Calculated properties

Task: estimate the HISS result for the (110) facet of Mg4Sc5Al (P4/mmm) (5.0 Å thin film).
Answer: density of states within about 0.2 eV of the Fermi level 0.883 states/eV per atom

Task: estimate the rev-vdW-DF2 result for In on the Hf site (In_Hf) (next to 2 S, 2 Se and 2 Te) in ordered HfSSe0.5Te0.5 (Pm) (site fraction 1/8).
Answer: substitution energy 3.30 eV

Task: estimate the rev-vdW-DF2 result for a neutral Ir vacancy in CaRuIrSi2 (I-4m2) (25-atom cell, from the pure elements) (remark: doubtful: it includes the strain energy of another functional's geometry).
Answer: formation energy 2.85 eV

Task: estimate the MACE-MPA-0 (machine-learned potential) result for neutral In on the Sc site (In_Sc) in Sc3Pd2In3 (P-62m) (24-atom host supercell, chemical potentials taken from the elemental phases).
Answer: formation energy 1.24 eV